DFT results

| Compound | Symmetry | Functional | Formation energy [eV/atom] |
|---|---|---|---|
| CaNb2CN2 | P-3m1 | PBE | -1.0 |